Within HSE12, Pt2RhAl (space group P4/mmm) is found to have an elastic Debye temperature of 392.6 K. BaSrAgGe (space group R3m) was studied in PBEsol, where its elastic constant C13 equals 6.85 GPa, its elastic constant C33 equals 21.99 GPa, its elastic constant C44 equals 2.16 GPa, its Drude plasma energy (mean over directions) equals 2.076 eV, its Drude plasma energy (in the basal plane) equals 2.422 eV and its Drude plasma energy (along c) equals 1.095 eV. Mg2Cd3Se5 (space group R-3m) was studied in HSE06, where its theoretical band gap equals 1.1 eV. Within PBEsol, monoclinic ZnMnSr2O2Se2 (space group Cm, no. 8) (remark: doubtful) is found to have a hole mass (harmonic mean over directions) of 3.170 m_e. trigonal PdNiMnO6 (space group P312, no. 149) was studied in rVV10, where its energy of formation equals -1.0 eV per atom. Within HSE06, hexagonal SnHgBa (space group P-6m2, no. 187) is found to have a density of states within about 0.2 eV of the Fermi level of 0.265 states/eV per atom, a mean Fermi velocity of 3.475 10⁵ m/s, a shear modulus (Hill average) of 22.34 GPa, a Young's modulus (Hill average) of 55.13 GPa, an elastic constant C11 of 81.59 GPa and an elastic constant C12 of 26.34 GPa. tetragonal Sc2GeMoO8 (space group I-4, no. 82) was studied in PBEsol, where its lowest optical phonon at the zone centre (negative if imaginary) equals 121.9 cm⁻¹, its mean electronic relative permittivity equals 5.690, its long-wavelength refractive index (mean over directions) equals 2.385 and its birefringence (extraordinary less ordinary index) equals -0.149. Within LDA, monoclinic BiO2 (bismuth dioxide) (space group C2/c, no. 15) (under uniaxial strain of -2.4% in the [100] direction) (remark: without LO-TO splitting) is found to have a top optical phonon of 651 cm⁻¹. Within DD-RSH-CAM+SOC, rhombohedral LaCaAsSe (space group R3m, no. 160) is found to have a theoretical band gap of 1.3 eV. Within r²SCAN, monoclinic Ag2Pt3 (space group C2/m, no. 12) is found to have a density of states within about 0.4 eV of the Fermi level of 0.747 states/eV per atom. Within PBEsol, hexagonal Hf3N (space group P6322, no. 182) is found to have an energy of formation of -1.0 eV per atom. Within LDA, orthorhombic PbPtSe (space group Pca21, no. 29) (cell parameters taken from PtSnSe) is found to have a density of states within about 0.4 eV of the Fermi level of 0.192 states/eV per atom.